Calculated properties

crystal; system; method; remark; result
Si dangling bond back-bonded to three Si atoms near the interface of a Si(001)/SiO2/Hf0.5Zr0.5O2 stack; 0.7 Å into the Si from interface 4, the lower (001) face of Si against SiO2, Fermi level at the VBM of Si, against H2 molecules; r²SCAN; "one site in one model; not checked against measurements"; "formation energy relative to the H-passivated site (q = 0) 0.99 eV; formation energy relative to the H-passivated site (q = -1) 1.52 eV"
vacuum-separated ZrO2 (011) slab containing 12 cation planes and constructed from the non-centrosymmetric orthorhombic structure (space group Pca2_1); polar axis ∥ c, adsorbate-free, P+ and P− faces refer to the as-cut slab; r2SCAN+rVV10; "not checked against measurements; the film left that phase as it relaxed, and what it became depends on the search; the k-mesh can miss a band edge"; "surface ionization energy at the positive end of the polarization 6.17 eV; ionization potential of the negatively polarized surface 6.17 eV; EA (positive polar face) 2.04 eV; E_ea (negatively polarised face) 2.05 eV; computed bandgap energy (counting any surface states) 4.1 eV"
perovskite BaTiO3 with 1 Ba for Ti and 1 O vacancy in 8 formula units; lowest arrangement found, stress-free, space group Cm, pseudocubic axes a ≤ b ≤ c; GGA-PBEsol; not checked against measurements; "lattice parameter a 4.014 Å; unit-cell dimension b 4.014 Å; unit cell parameter c 4.434 Å; volume per formula unit 71.44 Å³; mean bridging-anion bond angle between neighbouring octahedra 163.1 °; largest departure of a unit-cell angle from 90° 0.5 °"
N_O in amorphous In-Ga-Zn-O (In:Ga:Zn = 5:1:3); mean value over the sites; DD-PBE0; "a learned potential made the glass; not checked against measurements, and a related check on crystals missed"; "(+/-) transition level below the conduction band 0.87 eV; (+/-) transition level above the valence band 1.98 eV"